| Compound | Space group | Method | Spontaneous electric polarisation (P_s) [μC/cm2] |
|---|---|---|---|
| Cs2HAsO4·2H2O | P21/c | r2SCAN+rVV10, at 0 K, by one route | 0.0 |
| WOSCl | C2 | r2SCAN+rVV10, at 0 K, by one route | 25.5 |
| beta-CrO2H | Pmn21 | r2SCAN+rVV10, at 0 K, by one route | 16.4 |
| BaSrNb2O7 | Cmc21 | r2SCAN, at 0 K, by one route | 31.9 |